Simulation summary

F-terminated amorphous HfO2 (6.7 F nm⁻²), F atom (bonded to Hf of the surface; one of 2 alike) of reacted NF3 (split into NO (with O from the slab, with no bond to the surface) and 3 × F (on Hf)), coverage 0.84 per nm²
functional: r²SCAN ΔSCF on r²SCAN+rVV10 geometries
remark: not checked against measurements; one small patch, and a learned potential made the glass; the surface is metastable, as it has a lower form; other products may be lower
core-level F 1s binding-energy shift (relative to F bonded to N in gaseous NF3): -4.81 eV
initial-state part of the F 1s shift (relative to F bonded to N in gaseous NF3): -2.65 eV
final-state (screening) part of the F 1s shift (relative to F bonded to N in gaseous NF3): -2.16 eV